[DFT (r2SCAN)] MgH₂CdO₂Cl₂ (P3m1, #156): formation energy per atom = -1.6 eV/atom